First-principles data

Calculations on a Rh interstitial defect in gallium arsenide GaAs (charge -1, atom: Ga with 4 As at 2.45 to 2.56 Å and 1 Rh at 2.47 Å, 2.5 Å from the defect) with r²SCAN yield a net Bader charge on Ga in the ground state of 0.66 e and a Bader charge difference Δq of Ga (defective minus pristine crystal) of -0.01 e.
With r2SCAN on r2SCAN+rVV10 geometries, we obtain for a surface Ga atom (bonded to 3 As, and to C of the adsorbate; 0.2 Å below the adsorbate-free surface's top heavy atom) beside reacted GaMe3 (split into C2H6Ga (on As) and CH3 (on Ga)) on bare In₀.₅Ga₀.₅As (110) substrate (coverage = 0.69/nm2) (remark: the alloy is an ordered stand-in; other products may be lower) a Ga Bader charge (ground state) of 0.90 e and a Bader charge on Ga in the core-hole state, including the charge of the hole of 0.89 e.
Calculations on a surface Ga atom (bonded to 3 N, and to O of the adsorbate; level with the adsorbate-free surface's top heavy atom) beside intact adsorbed AlMe2(OiPr) on bare GaN (10-10) substrate (coverage = 1.01/nm2) with r2SCAN on r2SCAN+rVV10 geometries (remark: at best metastable, as a reacted form is lower) yield a Ga Bader charge (ground state) of 1.67 e and a Bader charge on Ga in the core-hole state, including the charge of the hole of 2.01 e.
With r²SCAN, we obtain for a Ga interstitial defect in trigonal tungsten carbide W₂C (space group P-31m) a partial charge on gallium from Bader analysis of 0.01 e, a magnetic moment on the Ga atom of 0 μ_B, a relaxation volume of 13.1 Å³, a minimum Ga-C distance of 2.28 Å and a minimum Ga-W distance of 2.45 Å.